First-principles data

Zn2(NH2)F3 in Cmcm was studied in HSE06, where its cell volume per atom equals 13.3 Å^3/atom.

Within r2SCAN, the (210) surface of V2O5 in P4mm is found to have a surface energy σ of 0.67 J/m².